[r²SCAN] V2PtC in P63/mmc: crystal density = 10.96 g/cm³, formation energy with respect to competing phases = 21 meV atom⁻¹, cohesion energy = 6.30 eV/atom, electronic DOS g(E_F) = 0.56 per eV per atom
[r²SCAN] U₂RuC₂ in I4/mmm: crystal density = 13.40 g/cm³, formation energy with respect to competing phases = -41 meV atom⁻¹, cohesion energy = 6.82 eV/atom, electronic DOS g(E_F) = 0.43 per eV per atom
[r2SCAN+rVV10] ordered Mg₀.₅Zn₀.₅S in Pna2₁: crystal density = 3.05 g/cm³, formation energy with respect to competing phases = 38 meV atom⁻¹, cohesion energy = 3.71 eV/atom
[r2SCAN+U] Li₂Mn₃F₈ in P1̄: crystal density = 3.62 g/cm³, formation energy with respect to competing phases = 22 meV atom⁻¹